CsHg (P-1): theory against experiment

Density: calculated: r²SCAN 5.67 g/cm³; r²SCAN+rVV10 6.06 g/cm³; PBE 5.25 g/cm³ | expt.: 5.91 g/cm³ (KHg type, triclinic)